Simulation summary

Task: estimate the r2SCAN+rVV10 with HSE06 band edges result for a trigonal MgAl₂C₂(101̄1)/tetragonal CuInS₂(101) junction.
Answer: VBO (MgAl₂C₂ relative to CuInS₂) 0.709 eV and CBO (MgAl₂C₂ relative to CuInS₂) 2.05 eV

Q: What does HSE06+SOC give for a Zn₀.₈₇₅Cd₀.₁₂₅S₀.₆₈₇₅Te₀.₃₁₂₅/CdₓMg₁₋ₓS (x = 0.1875) heterostructure, coherently strained to (001)-oriented GaAs?
A: The CBO (Cd₀.₁₈₇₅Mg₀.₈₁₂₅S relative to Zn₀.₈₇₅Cd₀.₁₂₅S₀.₆₈₇₅Te₀.₃₁₂₅) is 0.273 eV, the VBO (Zn₀.₈₇₅Cd₀.₁₂₅S₀.₆₈₇₅Te₀.₃₁₂₅ relative to Cd₀.₁₈₇₅Mg₀.₈₁₂₅S) is 1.67 eV, the calculated bandgap of Zn₀.₈₇₅Cd₀.₁₂₅S₀.₆₈₇₅Te₀.₃₁₂₅ is 1.95 eV and the calculated bandgap of Cd₀.₁₈₇₅Mg₀.₈₁₂₅S is 3.89 eV.

Task: estimate the DFT-r2SCAN result for Ca-doped Al at 500 K.
Answer: segregation free energy at grain boundaries (ΔF_seg) -1.18 eV, GB segregation energy at the energetically preferred site -1.44 eV and misfit volume ΔV 17.4 Å^3

Task: estimate the r2SCAN+rVV10 result for orthorhombic Sc₂S₃(001) grown on rhombohedral Ba₂BiSbO₆(011̄2).
Answer: shortest distance across the interface 1.97 Å